{"compound": "threefold-coordinated Si with two O and one Si neighbours and an unpaired dangling bond, near the SiO2/Si(111) interface", "system": "1.4 Å into the amorphous SiO2 from interface 1, total charge 0, reaction: Si-H + HF → Si-F + H2", "method": "r²SCAN", "remark": "one path at one site in one model; the products have a lower arrangement; not checked against measurements", "product-state energy referenced to the isolated neutral passivated defect and gaseous HF [eV]": -1.11}
{"compound": "Si0.5Ge0.5(001)/SiO2 interface with Si0.5Ge0.5 pseudomorphically strained to Si", "system": "Si dangling bond (backed by two Si and one Ge, a centre of the Pb family) near the interface, 0.9 Å into the Si0.5Ge0.5 from interface 1, total charge 0, reaction: Si-H + HF → Si-F + H2", "method": "HISS", "remark": "one path at one site in one model; the products have a lower arrangement; not checked against measurements", "product-state energy referenced to the isolated neutral passivated defect and gaseous HF [eV]": -0.58}